Within DFT (PBEsol), Mg2Au3Ag3Hg (space group Cm) is found to have an avg. distance from Ag to its 12 NNs of 2.898 angstrom and an avg. distance from Hg to its 12 NNs of 2.929 angstrom.

Pt6CuAgZn (space group Fmm2) was studied in DFT (r2SCAN), where its avg. distance from Ag to its 12 NNs equals 2.760 angstrom.

Cr2Pd2AgAu3 (space group Fmmm) was studied in DFT (r2SCAN), where its avg. distance from Ag to its 12 NNs equals 2.838 angstrom.

Within DFT (r2SCAN), Ir4AgRh2 (space group Amm2) is found to have an avg. distance from Ag to its 12 NNs of 2.771 angstrom.